DFT results

SG4 predicts that a substitutional Nb impurity at the vanadium site in ZrV₄Mo intermetallic [F-43m, No. 216] (1 in 16) has a density of states within about 0.4 eV of the Fermi level of 1.233 states/eV per atom.

BEEF-vdW predicts that ScHfPt₆ intermetallic [P4/mmm, No. 123] has a density of states within about 0.4 eV of the Fermi level of 0.436 states/eV per atom.

r²SCAN gives a neutral Al vacancy in Fe₅Al₂ intermetallic [R-3m, No. 166] (28-atom cell) a density of states within about 0.4 eV of the Fermi level of 0.514 states/eV per atom, a spin polarisation near the Fermi level of -27.58 %, a net spin moment of the cell of 49.69 μB and a largest spin moment on one atom of 2.873 μB.

GGA-PBEsol gives Mo substituting for W (site 1 of 2) in W2Ru5Co [Amm2] (1 in 8) a density of states within about 0.4 eV of the Fermi level of 0.914 states/eV per atom.